GaSeBr (Pnma) by a calculation of effective masses (r2SCAN on HSE06+D3's structure, without spin-orbit coupling) => average hole effective mass 1.44 m_e, DOS effective mass of electrons m_de 0.31 m_e, electron effective mass in the lightest direction 0.22 m_e, electron effective mass in the heaviest direction 0.42 m_e, energy of the next band above the CBM at the same k-point, relative to the CBM 0.61 eV, hole density-of-states effective mass 2.92 m_e
BiGaO3 (Pc) by r2SCAN meta-GGA => formation energy per atom -1.66 eV/atom